Simulation summary

Crystal; Symmetry; Case; Functional; Remark; Surface energy [J/m²]
CaBa2F6 (010) surface; Immm; film 8.9 angstroms in thickness; r²SCAN+SOC; doubtful: it includes the strain energy of another functional's geometry; 1.4
RuAsSe; P21/c; (110) surface, 8.2 Å film; HSE06; doubtful: it includes the strain energy of another functional's geometry; 1.3
TlCNS (010) surface; Pbcm; film 16.7 angstroms in thickness; TM; doubtful: it includes the strain energy of another functional's geometry; 0.2
AuNiTi2 (110) surface; P4mm; film 6.7 angstroms in thickness; HSE06; doubtful: it includes the strain energy of another functional's geometry; 1.7